{"compound": "ordered InTe0.5Se0.5", "space_group": "R3m, No. 160", "method": "PET-OMat-S+D3(BJ) (machine-learned potential)", "Voigt–Reuss–Hill shear modulus [GPa]": 12.75, "Young's modulus (Voigt–Reuss–Hill average) [GPa]": 32.96, "elastic stiffness coefficient c11 [GPa]": 55.39, "elastic stiffness coefficient c12 [GPa]": 19.99, "elastic stiffness coefficient c13 [GPa]": 14.45, "elastic stiffness coefficient c33 [GPa]": 36.25}
{"compound": "CoNi2Pt", "space_group": "Cmmm, No. 65", "method": "RPBE", "remark": "doubtful: it includes the strain energy of another functional's geometry", "ΔEf [eV atom⁻¹]": 0.00}
{"compound": "GaB2As2Sb", "space_group": "P3m1", "method": "PBE", "elastic stiffness coefficient c44 [GPa]": 59.85, "VRH Poisson's ratio": 0.207, "empirically estimated Vickers hardness [GPa]": 9.668, "longitudinal wave speed cL in a polycrystal [km/s]": 5.673, "S-wave velocity of the polycrystalline material [km/s]": 3.449, "Debye temperature (elastic) [K]": 427.7}
{"compound": "ordered In0.5Sc0.5N", "space_group": "C2/m, No. 12", "system": "in the YScN2 lattice", "method": "PBE", "computed bandgap [eV]": 1.02}